Computed values

At the r²SCAN level, a neutral Mg-on-Ni antisite (site 4 of 4) in MgZr3Ni8 in Cm (36-atom cell) shows a density of electronic states g(E) within roughly 0.4 eV on either side of the Fermi level of 0.729 states/eV per atom. According to r²SCAN, the (101) surface of Ta5W4Al in P4/mmm (9.6 Å film) has a surface energy per unit area of 3.4 J m-2. At the r²SCAN level, Pd4Pt5Ru in P4/mmm shows a computed band gap of 0.0 eV. According to evGW0@PBEsol, Zn2Hg2S3Se in Pm has a computed widest band gap in the vicinity of the Fermi level of 0.903 eV and a computed highest occupied to lowest unoccupied eigenvalue gap of 0.903 eV. According to HSE, GaAl2P3 in P63mc has a computed widest band gap in the vicinity of the Fermi level of 2.270 eV and a computed highest occupied to lowest unoccupied eigenvalue gap of 2.270 eV. At the r²SCAN level, tungsten mononitride in P6_3mc shows a lattice parameter along the a axis of 5.723 angstrom and a c-axis lattice parameter of 5.755 angstrom. According to GGA-PBEsol, a bromine substitutional on oxygen (6-fold site) in tetragonal perovskite strontium hafnate (1-in-18 replacement) has a substitutional energy of 6.7 eV. According to r²SCAN, FeSrO2Cl in C2/m (remark: not the ground state) has a volume of 18 Å^3/atom. At the HSE level, Zr2HfSiC4 (11-20) in P3m1 (8.6 Å thick film) shows an electron affinity χ of 2.3 eV. According to GGA-PBEsol, OsRuTe4 in P2/m has a lowest zone-centre optic mode frequency (negative when imaginary) of 97.30 cm-1. According to PET-OMat-S (machine-learned potential), a neutral arsenic vacancy in AlGa3As2Sb2 in Cmm2 (32-atom supercell, elemental reference states) has a formation enthalpy of 2.9 eV. According to SevenNet-0+D3(BJ) (machine-learned potential), Sr2ZnPBi in P2_1/m has a K0 of 32 GPa. According to r²SCAN, a neutral gold vacancy in BiAuPdPt in F-43m (32-atom supercell, elemental reference states) (remark: doubtful: it includes the strain energy of another functional's geometry) has a formation enthalpy of 0.4 eV. At the r²SCAN level, a neutral aluminum vacancy (next to 1 As and 3 P) in AlIn2P2As in Cm (periodic cell with 36 atoms) shows a M_tot per cell of 0.999 Bohr magnetons and a maximum local spin moment of 0.188 Bohr magnetons. According to GGA-PBEsol, a neutral palladium vacancy in Ag3Pd in P6_3/mmc (periodic cell with 24 atoms) has a density of electronic states g(E) within roughly 0.4 eV on either side of the Fermi level of 0.286 states/eV per atom. According to SCAN, Co4Se5S3 in R3 (remark: doubtful: it includes the strain energy of another functional's geometry) has an enthalpy of mixing ΔH_mix from the Pa-3 end members CoS2 and CoSe2 of 69.63 meV per atom.